[transition-state theory on HSE06-D3(BJ)//r2SCAN+rVV10] amorphous SiO2 with 4.1 OH per nm², reaction O-[C4H12NSi]* + HfCl4 → O-HfCl3* + [C4H12NSi]Cl at a full inhibitor layer of bis(dimethylamino)dimethylsilane (bound by SiMe2(NMe2)2 + H* → SiC4H12N* + C2H7N; 2.1 per nm²), less one molecule per cell,, 1.45 nm² cell, gas at 10 Pa (remark: not checked against measurements; one patch of a glass that a learned potential made; the reference layer relaxed to a lower form; the slab has a lower form; with estimated vibrations): lg(r_net / s⁻¹) per site, competing pathways excluded, T = 150 °C = -9.2, lg(r_net / s⁻¹) per site, competing pathways excluded, T = 250 °C = -7.1, lg(r_net / s⁻¹) per site, competing pathways excluded, T = 350 °C = -6.1